BaBiNa in P-62m was studied in r²SCAN+rVV10, where its calculated density equals 5.61 g/cm³, its formation energy with respect to competing phases equals -80 meV/atom and its cohesive energy equals 2.94 eV per atom. Within DFT (PBEsol), TiP in P63/mmc is found to have a calculated density of 4.37 g/cm³, a formation energy with respect to competing phases of -108 meV/atom and a density of states at the Fermi level of 0.36 per eV per atom. Experiment gives TiP (P63/mmc) a density of 4.27 g/cm³ (hexagonal, theoretical density). Ag2AsGaHg2Se6 in Cm was studied in DFT (r2SCAN), where its calculated density equals 6.53 g/cm³ and its cohesive energy equals 2.58 eV per atom. Within DFT (r2SCAN), AlBe2LiS4 in I-42m is found to have a calculated density of 2.24 g/cm³ and a cohesive energy of 4.37 eV per atom.